Relaxed structures from a DFT study of an O vacancy near the interface of orthorhombic Hf0.5Zr0.5O2(100) on amorphous Al2O3

They can include metastable forms and reference structures, such as a clean host or a free molecule. Learned potentials proposed many of the starting structures, and made any amorphous part.

A periodic cell (Al54Hf25O180Zr25), relaxed in HSE06:
284
Lattice="11.3069 0 0 0.0483 11.343 0 0 0 24.4208" pbc="T T T"
O 7.123 3.956 0.037
O 6.27 1.551 0.105
O 3.628 8.179 0.113
O 7.494 8.802 0.111
O 4.457 10.785 0.097
O 1.372 3.402 0.176
O 4.728 4.509 0.236
O 8.627 6.14 0.159
O 10.09 10.055 0.383
O 9.024 2.21 0.512
O 11.145 6.45 0.511
O 1.803 10.993 0.522
Zr 6.394 11.043 0.966
Zr 1.914 1.646 1.136
Zr 8.874 4.266 1.141
Zr 4.156 6.392 1.058
Zr 11.109 8.302 1.225
Hf 1.084 5.069 1.422
Hf 9.873 0.622 1.542
Hf 5.556 3.021 1.459
Hf 7.55 7.245 1.486
Hf 3.234 9.733 1.46
O 3.784 1.838 1.794
O 8.157 10.98 1.941
O 10.646 4.076 2.089
O 1.537 8.616 2.076
O 5.934 6.223 2.239
O 9.447 7.942 2.404
O 0.415 1.156 2.484
O 2.801 5.656 2.521
O 5.075 10.216 2.463
O 7.313 3.422 2.553
O 6.044 1.23 2.727
O 3.852 8.011 2.739
O 1.628 3.411 2.79
O 8.36 5.694 2.783
O 10.555 10.305 2.875
O 0.381 6.437 3.089
O 7.1 8.578 3.087
O 2.646 10.965 3.111
O 9.401 1.78 3.212
O 4.888 3.969 3.193
Zr 4.345 0.638 3.735
Zr 8.804 9.662 3.708
Zr 11.146 2.897 3.776
Zr 6.596 5.136 3.85
Zr 2.114 7.436 3.791
Hf 7.565 1.846 4.075
Hf 3.084 4.092 4.11
Hf 9.886 6.371 4.07
Hf 5.333 8.646 4.089
Hf 0.805 10.904 4.101
O 3.204 2.036 4.631
O 7.741 11.124 4.628
O 10.021 4.348 4.668
O 5.463 6.62 4.708
O 0.967 8.874 4.657
O 0.161 1.29 5.124
O 2.424 5.832 5.119
O 9.229 8.107 5.077
O 4.703 10.39 5.112
O 6.945 3.541 5.175
O 5.821 1.296 5.388
O 1.327 3.552 5.41
O 8.106 5.835 5.377
O 3.57 8.125 5.388
O 10.391 10.373 5.448
O 8.855 2.039 5.826
O 4.361 4.306 5.834
O 11.143 6.583 5.803
O 6.644 8.865 5.794
O 2.113 11.104 5.827
Zr 1.958 1.793 6.408
Zr 8.751 4.088 6.411
Zr 4.235 6.365 6.41
Zr 11.016 8.633 6.405
Zr 6.518 10.9 6.393
Hf 9.984 0.62 6.727
Hf 5.499 2.877 6.746
Hf 0.966 5.148 6.723
Hf 7.769 7.423 6.714
Hf 3.263 9.701 6.745
O 3.785 1.732 7.311
O 10.583 3.997 7.308
O 6.084 6.274 7.26
O 1.538 8.604 7.307
O 8.318 10.838 7.319
O 0.462 1.118 7.728
O 2.734 5.675 7.702
O 7.265 3.418 7.753
O 9.529 7.958 7.757
O 5.054 10.211 7.791
O 6.144 1.158 8.049
O 8.454 5.677 7.989
O 3.902 7.961 8.009
O 10.647 10.208 8.04
O 1.615 3.397 8.06
O 0.388 6.304 8.448
O 7.176 8.527 8.45
O 9.414 1.778 8.484
O 4.909 3.993 8.489
O 2.699 10.82 8.499
Zr 6.637 5.158 9.014
Zr 2.131 7.381 9.012
Zr 4.397 0.58 9.054
Zr 11.117 2.865 9.051
Zr 8.853 9.711 9.085
Hf 0.834 10.81 9.3
Hf 7.617 1.845 9.424
Hf 3.111 3.998 9.373
Hf 9.894 6.388 9.356
Hf 5.395 8.572 9.41
O 5.393 6.536 9.835
O 0.951 8.809 9.928
O 3.214 1.967 9.955
O 10.089 4.367 10.005
O 7.728 11.168 9.985
O 2.469 5.731 10.236
O 0.213 1.191 10.294
O 7.05 3.59 10.336
O 9.311 8.114 10.413
O 8.079 5.882 10.549
O 4.755 10.331 10.511
O 10.319 10.431 10.636
O 5.751 1.347 10.731
O 1.319 3.478 10.726
O 3.539 8.058 10.669
O 6.793 8.895 11.009
O 8.902 2.02 11.168
O 4.375 4.231 11.238
O 11.133 6.611 11.178
O 2.123 10.922 11.197
Zr 1.875 1.553 11.533
Zr 4.107 6.274 11.642
Zr 8.626 4.154 11.657
Zr 11.067 8.752 11.652
Zr 6.519 10.856 11.709
Hf 0.796 5.048 11.897
Hf 7.877 7.412 11.966
Hf 3.394 9.533 12.124
Hf 10.007 0.605 12.183
Hf 5.314 2.719 12.245
O 5.904 6.84 12.346
O 10.448 4.12 12.663
O 2.353 5.926 12.729
O 8.441 10.679 12.718
O 3.402 1.969 12.78
O 1.508 8.533 12.792
O 0.383 1.64 12.928
O 7.096 3.371 12.968
O 8.311 5.699 13.103
O 9.675 8.079 13.121
O 11.123 10.349 13.112
O 6.097 0.901 13.224
O 5.206 9.785 13.188
O 3.817 7.699 13.438
O 7.388 8.251 13.833
O 9.426 1.965 13.909
O 1.358 3.875 13.91
Al 5.629 7.797 13.901
O 2.871 10.431 13.911
Al 10.963 2.975 13.951
Al 2.11 7.156 14.051
Al 8.669 9.501 14.087
Al 2.871 2.894 14.205
O 4.4 3.784 14.153
Al 1.2 9.907 14.2
Al 7.916 2.716 14.367
O 0.307 6.367 14.469
Al 10.172 7.349 14.733
Al 7.681 5.726 14.753
O 5.927 6.068 14.793
Al 6.392 0.318 14.854
Al 4.21 9.937 15.024
Al 4.468 5.167 15.205
O 1.584 8.418 15.291
O 7.769 10.537 15.271
O 8.101 4.125 15.424
Al 0.958 4.959 15.406
O 2.753 5.812 15.355
O 10.034 9.044 15.39
O 7 1.799 15.503
O 5.271 8.516 15.505
O 2.297 2.107 15.566
O 10.804 3.856 15.597
O 0.768 10.965 15.64
O 8.914 6.599 15.73
O 5.056 11.313 15.819
Al 1.622 0.9 16.526
O 3.239 9.922 16.543
Al 11.002 9.956 16.585
Al 9.372 3.951 16.676
O 4.436 4.888 16.957
Al 6.105 8.142 17.023
Al 2.201 8.633 16.953
Al 8.191 10.29 16.969
Al 7.32 1.975 17.201
O 1.162 5.234 17.223
O 9.068 2.301 17.317
O 7.846 8.614 17.334
O 6.642 6.448 17.43
O 9.794 10.874 17.438
Al 2.916 5.662 17.482
Al 4.327 10.992 17.511
Al 8.552 6.867 17.659
O 7.276 0.28 17.761
O 0.426 1.353 17.774
O 3.089 7.381 17.774
O 0.707 9.163 17.807
O 2.767 0.632 17.86
O 6.438 3.216 17.901
Al 5.931 4.851 17.912
O 8.988 5.068 17.986
O 5.348 9.419 17.961
Al 10.067 1.147 18.279
O 10.319 7.148 18.261
Al 0.212 5.858 18.593
O 5.04 0.297 19.022
Al 1.609 1.084 19.175
O 3.098 5.351 19.304
Al 0.035 8.337 19.302
Al 6.872 0.106 19.48
O 1.211 7.007 19.482
O 1.663 2.847 19.747
O 5.845 4.936 19.675
O 7.973 6.788 19.724
Al 5.011 9.234 19.661
O 10.192 2.135 19.802
O 10.849 4.743 19.773
Al 3.056 7.254 19.757
Al 9.038 5.131 19.948
O 4.99 7.484 19.87
O 3.223 9.205 19.856
O 8.808 0.197 19.953
O 0.502 11.173 19.982
O 9.821 8.893 20.14
Al 3.041 3.885 20.244
O 4.434 2.835 20.317
O 8.107 3.707 20.328
Al 6.295 6.453 20.346
Al 4.389 1.085 20.441
O 6.818 1.631 20.368
Al 0.08 3.217 20.422
O 6.412 10.047 20.419
O 2.718 0.548 20.509
Al 6.26 3.373 20.467
Al 8.596 1.987 20.644
Al 2.041 10.238 20.747
Al 10.234 10.579 20.662
O 0.814 8.936 20.973
Al 8.909 7.668 21.122
O 9.331 5.984 21.563
O 3.03 7.183 21.814
O 2.511 4.292 21.941
O 4.937 0.359 21.973
O 0.201 2.777 22.132
O 6.378 6.261 22.086
O 7.779 8.648 22.061
Al 6.319 10.417 22.198
O 6.208 3.526 22.283
O 8.723 2.052 22.421
O 0.482 6.339 22.446
Al 0.302 8.095 22.415
O 2.759 10.105 22.423
O 10.274 10.543 22.415
O 5.285 8.925 22.526
Al 2.143 5.901 22.653
Al 3.591 8.569 22.803
Al 1.771 2.992 22.926
O 9.905 7.962 22.922
Al 3.602 0.15 23.119
Al 6.562 7.814 23.09
Al 10.068 6.005 23.29
O 2.701 1.612 23.41
Al 7.263 2.501 23.371
Al 10.177 2.476 23.434
Al 6.062 4.994 23.41
Al 8.896 9.512 23.379
O 10.026 4.237 23.777
O 0.829 8.932 23.837
Al 0.248 10.668 23.826
O 11.132 1.081 24.218
O 5.952 6.725 24.348
O 2.44 5.826 24.38

A periodic cell (Al54Hf25O180Zr25), relaxed in HSE06:
284
Lattice="11.3069 0 0 0.0483 11.343 0 0 0 24.4208" pbc="T T T"
O 7.06 3.873 0.028
O 8.547 6.171 0.124
O 5.878 7.203 0.104
O 3.456 8.215 0.087
O 4.5 10.757 0.103
O 6.362 1.389 0.176
O 1.378 3.444 0.178
O 4.679 4.477 0.249
O 7.585 9.185 0.336
O 10.094 10.201 0.392
O 8.968 2.192 0.454
O 11.057 6.509 0.526
O 1.822 11.015 0.525
Zr 4.138 6.434 1.037
Zr 1.905 1.695 1.141
Zr 8.818 4.307 1.14
Zr 6.439 10.909 1.107
Zr 11.09 8.372 1.257
Hf 1.045 5.121 1.413
Hf 7.505 7.347 1.429
Hf 5.57 2.948 1.499
Hf 3.234 9.753 1.465
Hf 9.906 0.683 1.59
O 3.779 1.819 1.804
O 10.608 4.074 2.057
O 1.529 8.634 2.083
O 8.196 11.117 2.102
O 5.94 6.17 2.185
O 9.445 7.991 2.427
O 0.445 1.179 2.518
O 7.328 3.411 2.547
O 2.793 5.687 2.502
O 5.069 10.225 2.509
O 3.865 8.019 2.716
O 6.021 1.231 2.79
O 1.617 3.455 2.777
O 8.351 5.74 2.752
O 10.586 10.321 2.873
O 0.372 6.445 3.093
O 7.09 8.618 3.098
O 2.649 10.949 3.141
O 9.43 1.84 3.242
O 4.889 3.952 3.18
Zr 8.832 9.691 3.734
Zr 4.322 0.643 3.788
Zr 11.157 2.935 3.793
Zr 6.599 5.147 3.82
Zr 2.116 7.448 3.787
Hf 7.581 1.83 4.095
Hf 3.085 4.113 4.099
Hf 9.865 6.397 4.065
Hf 5.331 8.647 4.117
Hf 0.819 10.921 4.126
O 3.185 2.056 4.632
O 10.02 4.378 4.664
O 5.45 6.616 4.682
O 0.967 8.882 4.666
O 7.749 11.127 4.688
O 0.16 1.311 5.139
O 2.425 5.844 5.107
O 9.221 8.121 5.096
O 4.7 10.393 5.142
O 6.948 3.542 5.16
O 5.817 1.296 5.417
O 1.329 3.572 5.408
O 8.098 5.848 5.363
O 3.568 8.129 5.386
O 10.386 10.383 5.445
O 8.854 2.046 5.84
O 4.357 4.309 5.827
O 11.138 6.596 5.804
O 6.627 8.857 5.813
O 2.12 11.119 5.841
Zr 1.952 1.813 6.425
Zr 8.745 4.099 6.407
Zr 4.235 6.364 6.41
Zr 11.018 8.638 6.414
Zr 6.518 10.903 6.425
Hf 9.984 0.627 6.74
Hf 5.498 2.885 6.75
Hf 0.956 5.16 6.723
Hf 7.772 7.425 6.723
Hf 3.263 9.703 6.761
O 3.783 1.739 7.317
O 10.581 3.997 7.303
O 6.085 6.268 7.252
O 1.54 8.605 7.312
O 8.322 10.84 7.341
O 0.463 1.121 7.735
O 7.265 3.422 7.749
O 2.731 5.681 7.691
O 9.535 7.958 7.767
O 5.054 10.208 7.812
O 8.456 5.679 7.984
O 3.905 7.959 8.009
O 10.653 10.209 8.04
O 6.144 1.159 8.064
O 1.614 3.401 8.061
O 9.415 1.776 8.492
O 4.908 3.997 8.49
O 0.39 6.302 8.452
O 7.179 8.525 8.455
O 2.701 10.819 8.508
Zr 6.641 5.154 9.017
Zr 2.137 7.376 9.016
Zr 4.4 0.577 9.069
Zr 11.118 2.864 9.058
Zr 8.859 9.707 9.097
Hf 0.837 10.803 9.309
Hf 7.621 1.835 9.437
Hf 3.115 3.989 9.379
Hf 9.897 6.382 9.364
Hf 5.399 8.569 9.419
O 5.397 6.53 9.833
O 0.956 8.801 9.931
O 3.215 1.964 9.958
O 10.087 4.36 10.004
O 7.731 11.161 9.996
O 2.478 5.724 10.234
O 0.217 1.187 10.296
O 7.05 3.583 10.339
O 9.315 8.105 10.421
O 8.082 5.873 10.549
O 4.759 10.326 10.518
O 10.327 10.421 10.636
O 5.752 1.337 10.747
O 1.321 3.473 10.73
O 3.546 8.051 10.671
O 6.794 8.884 11.013
O 8.904 2.01 11.173
O 4.379 4.22 11.244
O 11.139 6.597 11.182
O 2.127 10.917 11.201
Zr 1.878 1.545 11.538
Zr 4.114 6.265 11.643
Zr 8.627 4.146 11.665
Zr 11.073 8.738 11.658
Zr 6.522 10.845 11.728
Hf 0.803 5.036 11.911
Hf 7.882 7.4 11.972
Hf 3.402 9.526 12.131
Hf 10.007 0.589 12.188
Hf 5.324 2.714 12.257
O 5.912 6.821 12.346
O 10.452 4.099 12.664
O 2.366 5.919 12.729
O 8.452 10.655 12.711
O 3.415 1.951 12.779
O 1.516 8.518 12.795
O 0.39 1.616 12.931
O 7.106 3.362 12.976
O 8.315 5.684 13.105
O 9.684 8.057 13.124
O 11.129 10.332 13.111
O 6.131 0.898 13.245
O 5.208 9.79 13.187
O 3.83 7.691 13.443
O 7.39 8.245 13.826
O 9.428 1.936 13.909
Al 10.973 2.949 13.944
O 1.376 3.861 13.883
Al 5.642 7.757 13.913
O 2.879 10.413 13.918
Al 2.124 7.138 14.057
Al 8.681 9.482 14.085
Al 2.884 2.882 14.199
O 4.42 3.758 14.164
Al 1.208 9.888 14.2
Al 7.915 2.683 14.373
O 0.322 6.338 14.468
Al 10.185 7.325 14.74
Al 7.7 5.691 14.767
O 5.942 6.037 14.787
Al 6.405 0.309 14.879
Al 4.223 9.913 15.027
Al 4.493 5.135 15.229
O 1.588 8.397 15.294
O 7.788 10.527 15.263
O 8.137 4.089 15.424
Al 0.983 4.929 15.405
O 2.776 5.783 15.358
O 10.047 9.026 15.383
O 6.987 1.801 15.534
O 5.287 8.492 15.508
O 2.296 2.108 15.559
O 10.845 3.803 15.583
O 0.782 10.95 15.634
O 8.924 6.58 15.724
O 5.067 11.283 15.829
Al 1.63 0.892 16.514
O 3.249 9.894 16.544
Al 11.02 9.934 16.576
Al 9.422 3.877 16.66
O 4.459 4.866 16.986
Al 6.127 8.11 17.027
Al 2.205 8.613 16.957
Al 8.217 10.257 16.956
Al 7.325 1.96 17.237
O 1.178 5.208 17.222
O 9.079 2.248 17.328
O 7.855 8.589 17.335
O 6.664 6.407 17.396
O 9.815 10.846 17.426
Al 2.929 5.643 17.494
Al 4.336 10.955 17.519
O 7.279 0.239 17.737
Al 8.567 6.81 17.681
O 2.788 0.625 17.838
O 0.44 1.358 17.759
O 3.083 7.364 17.784
O 0.719 9.157 17.81
O 6.457 3.199 17.989
Al 5.946 4.854 17.975
O 9.111 5.004 17.951
O 5.34 9.367 17.976
O 10.345 7.15 18.209
Al 10.09 1.099 18.307
Al 0.201 5.839 18.572
O 5.057 0.259 19.028
Al 1.639 1.106 19.148
O 3.113 5.345 19.311
Al 11.315 8.313 19.278
Al 6.892 0.041 19.445
O 1.194 6.995 19.489
O 8.071 6.637 19.593
O 1.696 2.856 19.748
O 5.938 4.941 19.743
Al 5.009 9.164 19.677
O 10.237 2.129 19.806
O 10.882 4.752 19.809
Al 3.042 7.235 19.774
O 8.884 0.169 19.897
Al 9.063 5.07 19.927
O 4.973 7.421 19.898
O 3.217 9.2 19.889
O 0.53 11.194 19.931
O 9.769 8.863 20.141
O 6.872 1.559 20.314
O 4.459 2.829 20.325
O 8.15 3.646 20.344
Al 3.066 3.895 20.261
Al 4.419 1.071 20.44
Al 0.112 3.216 20.424
Al 6.318 3.3 20.409
O 6.453 9.979 20.392
O 2.743 0.561 20.487
Al 6.342 6.476 20.493
Al 8.642 1.929 20.638
Al 2.018 10.273 20.716
Al 10.294 10.55 20.65
O 0.74 8.992 20.945
Al 8.832 7.59 21.071
O 9.281 5.927 21.587
O 7.194 7.76 21.603
O 2.908 7.24 21.799
O 2.476 4.358 21.94
O 4.961 0.314 21.978
O 0.236 2.804 22.144
Al 6.286 10.337 22.133
O 5.707 5.909 22.228
O 6.267 3.185 22.271
O 8.811 1.959 22.411
Al 0.077 8.222 22.377
O 5.097 8.952 22.447
O 2.63 10.209 22.447
O 10.382 10.658 22.405
O 0.338 6.467 22.474
Al 2.016 5.976 22.641
O 9.599 8.176 22.756
Al 3.387 8.638 22.795
Al 1.804 3.033 22.938
Al 6.062 7.534 22.868
Al 3.624 0.167 23.148
Al 5.832 4.536 23.301
Al 9.98 5.974 23.286
O 2.761 1.665 23.423
Al 10.224 2.488 23.422
Al 7.423 2.341 23.49
Al 8.856 9.763 23.454
O 9.993 4.237 23.789
O 0.692 8.949 23.825
Al 0.292 10.745 23.824
O 11.197 1.168 24.273
O 2.379 5.859 24.36
